First-principles data

- MgPdY (space group P-62m, No. 189): r²SCAN unscreened plasma energy ħω_pl 3.3 eV, RMS Fermi speed 0.31 ×10⁶ m/s, ω_log 11 meV, Allen–Dynes root-mean-square phonon frequency ω_2 14 meV, EPC constant λ × second moment of the phonon energy ⟨ω²⟩ 130 meV², energy below which phonons contribute 50% of the EPC constant λ 12 meV
- Sc3Ge2S (space group Immm): r²SCAN plasma frequency along the a axis 4.5 eV, plasma frequency along the b axis 3.7 eV, plasma frequency ω_p along c 2.9 eV
- ZrIrSi (space group Pnma): PBEsol with spin–orbit coupling unscreened plasma energy ħω_pl 2.7 eV, RMS Fermi speed 0.27 ×10⁶ m/s, DOS at E_F summed over both spin channels 0.59 per eV per atom, electron–phonon coupling constant λ 0.56, transport electron-phonon coupling constant 0.58, energy below which phonons contribute 50% of the transport coupling constant λ_tr 15 meV
- Sr2Mg3Pd2 (space group C2/m): r²SCAN unscreened plasma energy ħω_pl 4.2 eV, RMS Fermi speed 0.57 ×10⁶ m/s, ω_log 12 meV, Allen–Dynes root-mean-square phonon frequency ω_2 17 meV, EPC constant λ × second moment of the phonon energy ⟨ω²⟩ 73 meV², energy below which phonons contribute 50% of the EPC constant λ 11 meV
- Nb₂Sn (space group I4/mmm, No. 139): PBEsol with spin–orbit coupling unscreened plasma energy ħω_pl 4.0 eV, RMS Fermi speed 0.49 ×10⁶ m/s, ω_log 19 meV, Allen–Dynes root-mean-square phonon frequency ω_2 21 meV, EPC constant λ × second moment of the phonon energy ⟨ω²⟩ 130 meV², energy below which phonons contribute 50% of the EPC constant λ 21 meV
- C₄OTi₅ (space group R-3m, No. 166): r²SCAN unscreened plasma energy ħω_pl 3.8 eV, RMS Fermi speed 0.36 ×10⁶ m/s, DOS at E_F summed over both spin channels 0.45 per eV per atom, electron–phonon coupling constant λ 1.08, transport electron-phonon coupling constant 1.21, energy below which phonons contribute 50% of the transport coupling constant λ_tr 31 meV
- CoSbTe (space group Pmn21): PBEsol with spin–orbit coupling unscreened plasma energy ħω_pl 2.3 eV, RMS Fermi speed 0.35 ×10⁶ m/s, DOS at E_F summed over both spin channels 0.33 per eV per atom, electron–phonon coupling constant λ 0.10, transport electron-phonon coupling constant 0.13, energy below which phonons contribute 50% of the transport coupling constant λ_tr 22 meV
- InSe₆Ti₃ (space group R-3, No. 148): r²SCAN unscreened plasma energy ħω_pl 2.1 eV, RMS Fermi speed 0.33 ×10⁶ m/s, ω_log 13 meV, Allen–Dynes root-mean-square phonon frequency ω_2 17 meV, EPC constant λ × second moment of the phonon energy ⟨ω²⟩ 100 meV², energy below which phonons contribute 50% of the EPC constant λ 16 meV